DFT results

Crystal & Symmetry & Theory & Modulus of rigidity [GPa] & Young's modulus [GPa] \\
\hline
BeAl2SiN4 & Pc & r2SCAN+rVV10 & 151 & 370 \\
Na4Mn2O5 & Fddd & DFT-r2SCAN & 58 & 144 \\
CsNa2Sb & Pmmn & r2SCAN+rVV10 & 7 & 18 \\
hexagonal Zr$_{4}$Al$_{3}$C$_{6}$ & P6$_{3}$/mmc & DFT-r2SCAN & 167 & 396 \\
cubic CaPd$_{3}$O$_{4}$ & Pm-3n & DFT-r2SCAN & 61 & 164 \\
rhombohedral Ag$_{2}$ZrTeO$_{6}$ & R-3 & r2SCAN+rVV10 & 72 & 192 \\
orthorhombic PbMnO(BO$_{3}$) & Pnma & r2SCAN+U & 32 & 81 \\
rhombohedral Th$_{3}$AsN$_{3}$ & R3m & DFT-r2SCAN & 56 & 148 \\